compound; symmetry; system; functional; remark; result
NpB12 (neptunium dodecaboride); Fm-3m; (001) slab, t_film = 7.4 Å; r2SCAN meta-GGA; -; surface energy per unit area 4.04 J/m²
Ga4NPAs2(100); I-42m; t_film = 10.6 Å; AM05; doubtful: it includes the strain energy of another functional's geometry; surface energy per unit area 1.14 J/m²
RuRh4; R-3m; -; GGA-PBEsol; -; calculated bandgap energy 0.00 eV
LaYPd2; P4/mmm; substitutional platinum on the palladium site (PtPd), site fraction 1/16; optB88-vdW; doubtful: it includes the strain energy of another functional's geometry; substitution energy -0.78 eV